formula	symmetry	case	functional	average Mössbauer isomer shift (IS) referenced to InSb [mm/s]
orthorhombic AgSbSiO$_{5}$	Pnna	121Sb Mössbauer spectrum	DFT (r2SCAN)	9.07
monoclinic ZrTiSb$_{2}$	P2$_{1}$	121Sb Mössbauer spectrum	DFT (r2SCAN)	0.79
monoclinic Ca$_{2}$Sb$_{2}$S$_{5}$	P2$_{1}$/c	121Sb Mössbauer spectrum	r2SCAN+rVV10	-4.70
monoclinic Sb$_{3}$Se$_{4}$	C2/m	121Sb Mössbauer spectrum	r2SCAN+rVV10	-6.20